Simulation summary

HSE06+BSE predicts that SrCO₃ (C2/m) (using the BaCO₃ cell parameters) has a binding energy of the lowest direct exciton of 1.840 eV and a refractive index at 589 nm with excitons of 1.694. In experiments on unstrained SrCO3 (Pnma), the refractive index is 1.61 (at 589 nm).